Calculations on cubic (zinc blende) Al0.75Sc0.25N with 6.25 cation% substitutional Mg and compensating N vacancies (2.08% of N sites) (zero external stress, random alloy modelled by one Al33Sc12Mg3N47 SQS) with r²SCAN (remark: not checked against measurements) yield a cell parameter a of 4.516 angstrom.
Calculations on the etch step (*Si)2(*SiH)SnF + HF(g) → (*Si)(*SiH)SnF2 + *SiH (HF breaking the Sn-Si back bond; Sn in place of the reacting Si atom) on Si(100)-(2×1):H with one H per dimer atom (periodic slab with a lateral area of 1.18 nm²) with rev-vdW-DF2//r2SCAN+rVV10 (remark: r2SCAN+rVV10 missed its lab check on barriers) yield an energy barrier from the adsorbed reactants to the transition state of 1.51 eV, a relative TS energy (separated reactants = 0) of 0.92 eV and a reverse barrier height of 0.96 eV.
Calculations on a P–Mg defect pair (P_Si–Mg_Si) in alpha-quartz SiO2 (P3221) (charge -1, C1 symmetry, local vibrational mode: the 2nd highest of 2, mainly a stretch of O-P, in a phonon gap) with PBEsol at r2SCAN's lattice (remark: its lab check passed, but had no case like this) yield an ω_harm of 996 cm^-1.
With DD-r2SCAN, we obtain for an oxygen–aluminum divacancy (V_O–V_Al) in sapphire (Al2O3) (global-minimum configuration found for each charge state) (remark: the supercell may bias an open shell's anisotropy; not checked against measurements) a minimum eigenvalue of the elastic dipole tensor P(q = +1), electron chemical potential at the VBM (positive for a defect that expands the host) of 2.3 eV, an intermediate principal value of the elastic dipole tensor (positive = expansive) for charge state +1, Fermi level at the VBM of 7.1 eV and a most positive principal value of the elastic dipole tensor for charge state +1, Fermi level pinned at the VBM (positive for an expansive defect) of 13.5 eV.
With PBE0-D3(BJ), we obtain for the gas-phase reaction SiMe3(NMe2) + NH3 → SiMe2(NH2)(NMe2) + CH4 a reaction enthalpy at 298 K of -62.0 kJ/mol and a reaction entropy at 298 K and 1 bar of -8 J/(mol K).
With r2SCAN+rVV10, we obtain for a surface Ru atom (bonded to 9 Ru, and to N of the adsorbate; 1.1 Å below the adsorbate-free surface's top heavy atom) beside intact adsorbed HNMe2 on Ru(0001) surface with a 1/4 ML p(2×2) oxygen adlayer in hcp hollow sites (adsorbed at a surface density of 0.99 × 10¹⁴ per cm²) a smallest bonded Ru–Ru distance of 2.61 angstrom, an upper end of the Ru–Ru bond-length range of 2.72 angstrom and a r(Ru_surf–N_ads) of 2.29 angstrom.
With r²SCAN, we obtain for a substitutional fluorine impurity (F_O) in amorphous Ga2O3 (charge state +1, fluoride ion, F–Ga bond lengths 1.93 and 1.97 Å) (remark: a learned potential made the glass) a highest harmonic frequency from a partial Hessian of the defect atoms only of 443 cm^-1 and a net Bader charge of that fluorine atom of -0.80 e.
With HISS, we obtain for Os on Si's site in β-Si3N4 (P63/m) (net spin 1 μB at charge +1 and 0 μB at charge 0) (remark: such values missed their lab check) a structural relaxation energy of the q = +1 state from the atomic positions of the q = 0 state of 0.71 eV, a Huang–Rhys factor in charge state +1, starting from the geometry of charge state 0 of 15, an effective phonon frequency ħΩ for charge state +1 in the +1/0 configuration coordinate diagram of 37 meV, a structural relaxation energy of the q = 0 state from the atomic positions of the q = +1 state of 0.74 eV, a Huang–Rhys factor in charge state 0, starting from the geometry of charge state +1 of 15 and an effective phonon frequency ħΩ for charge state 0 in the +1/0 configuration coordinate diagram of 39 meV.
With r2SCAN-D4//ωB97X-D3(BJ), we obtain for the gas-phase dissociative electron attachment e⁻ + InMe2F → InMe2 + F⁻ (remark: not checked against measurements) a 0 K thermochemical threshold energy of 1.88 eV.
With PBEsol on r2SCAN+rVV10 geometries, we obtain for the perovskite compound SrTiO3 ((001) layer strained to match the LaNiO3 lattice in plane, I4cm symmetry, referred to pseudocubic axes a ≤ b) (remark: not checked against measurements) an average a-axis dynamical effective charge of oxygen of -3.24 e, an average Born dynamical charge of O along b of -3.24 e and an average Born effective charge of O along the c axis of -2.87 e.
Calculations on removal of a neutral OH fragment from ZrO(OH)⁺ in vacuum to leave ZrO⁺ with ωB97M-V//ωB97X-D3(BJ) (remark: not checked against measurements) yield a fragmentation energy at 0 K of 5.17 eV.
With transition-state theory on ωB97M(2)//PBE0-D3(BJ), we obtain for the gas-phase reaction Sb(NiPr2)3 → Sb(NHiPr)(NiPr2)2 + propene (remark: not checked against measurements) a log10[k∞(200 °C)/s⁻¹] of -16.8, a log10[k∞(300 °C)/s⁻¹] of -11.5 and a log10[k∞(400 °C)/s⁻¹] of -7.8.
With transition-state theory on PBE0-D3(BJ), we obtain for the gas-phase reaction Ba(NMe2)2 → BaH(NMe2) + MeN=CH2 (remark: not checked against measurements; the saddle lies below the separated products) a log10[k∞(200 °C)/s⁻¹] of -1.1, a log10[k∞(300 °C)/s⁻¹] of 2.5 and a log10[k∞(400 °C)/s⁻¹] of 4.7.
Calculations on an N atom (bonded to 2 C and Si; one of 3 alike) of intact adsorbed SiH(NMe2)3 on bare Cu(111) (coverage 1.14 per nm²) with r2SCAN+rVV10 yield a N–C bond length of 1.45 angstrom, a N–Si bond length of 1.70 angstrom and a vertical position with respect to the top non-H surface atom prior to adsorption of 3.8 angstrom.
Calculations on Y at the Sn position (Y_Sn) in rutile SnO2 (P42/mnm) (global-minimum configuration found for each charge state) with HSE (remark: the supercell may bias an open shell's anisotropy; not checked against measurements) yield a formation energy relative to the unstrained crystal at -1.5% hydrostatic volume strain, charge +1, Fermi energy at the valence band edge of 216 meV, a formation energy relative to the unstrained crystal at +1.5% hydrostatic volume strain, charge +1, Fermi energy at the valence band edge of -216 meV, a strain-induced shift in formation energy under -2% in-plane biaxial strain on (001), q = +1, E_F = E_VBM of 284 meV, a strain-induced shift in formation energy under +2% in-plane biaxial strain on (001), q = +1, E_F = E_VBM of -291 meV, a formation energy relative to the unstrained crystal at -1% strain under [100] uniaxial stress, charge +1, Fermi energy at the valence band edge of 24 meV and a formation energy relative to the unstrained crystal at +1% strain under [100] uniaxial stress, charge +1, Fermi energy at the valence band edge of -35 meV.
With rev-vdW-DF2, we obtain for Al substituting for one Si atom at a depth of 0.5 Å in Si-terminated tetragonal WSi2(112) (remark: this method missed its lab check on pure metals) a substitutional energy of Al at the Si site (μ_Al and μ_Si from the pure solids) of -0.04 eV and a seg. energy (ref. like site at depth 4.4 Å, negative favors this site) of -0.22 eV.